When the (100) facet of vanadium manganese carbide V₃Mn₂₀C₆ (#139) is calculated with r²SCAN, the specific surface energy is 2.11 J/m2.